monoclinic ordered Hf$_{0.5}$Ti$_{0.5}$Se$_{2}$ (space group P2$_{1}$) / SCAN (remark: doubtful: it includes the strain energy of another functional's geometry) / heat of formation: -1.2 eV per atom
ZrCuPdAl (space group F-43m) / LDA / heat of formation: -0.6 eV per atom
orthorhombic CoPSe (space group Pmn2$_{1}$) / vdW-DF-cx / heat of formation: -0.5 eV per atom
EuTi2Ir2 (space group I4/mmm) / r2SCAN / heat of formation: -0.8 eV per atom
hexagonal Fe$_{6}$BGe$_{2}$ (space group P-62m) / r2SCAN / heat of formation: -0.1 eV per atom
monoclinic In$_{5}$N$_{2}$PSbAs (space group Cm) / HSE06 / heat of formation: 0.0 eV per atom
cubic Cu$_{3}$Cr (space group Fm-3m) / rSCAN (remark: not the ground state; doubtful: it includes the strain energy of another functional's geometry) / heat of formation: 0.2 eV per atom
orthorhombic Mo$_{2}$WTiSi$_{8}$ (space group Pmmm) / PET-OMat-S (machine-learned potential) / heat of formation: -0.4 eV per atom
rhombohedral Rh$_{2}$ZrHfSb$_{2}$ (space group R3m) / r2SCAN / heat of formation: -1.1 eV per atom
Y3PtZn2 (space group P-3m1) / r2SCAN / heat of formation: -0.7 eV per atom
cubic BeLiSb (space group F-43m) / PET-MAD-S 1.6 (machine-learned potential) / heat of formation: -0.2 eV per atom
CsLaCdTe3 (space group Cmcm) / r2SCAN-L (remark: doubtful: it includes the strain energy of another functional's geometry) / heat of formation: -1.3 eV per atom
In4NSb2As (space group Pm) / r2SCAN / heat of formation: -0.1 eV per atom
tetragonal InCaN (space group P4/nmm) / PBEsol / heat of formation: -0.6 eV per atom
triclinic La$_{2}$TeSeO$_{6}$F$_{2}$ (space group P1) / r2SCAN / heat of formation: -2.6 eV per atom
trigonal Sn$_{2}$SiS$_{2}$Se$_{4}$ (space group P3m1) / vdW-DF3-opt2 / heat of formation: -0.3 eV per atom